Simulation summary

monoclinic Mg5HgSSe5 in No. 8 | DFT (PBEsol) | avg. distance from Se to its 4 NNs: 2.584 Å
orthorhombic Cu3NbSe2S2 in No. 35 | DFT (PBE) | avg. distance from Se to its 4 NNs: 2.486 Å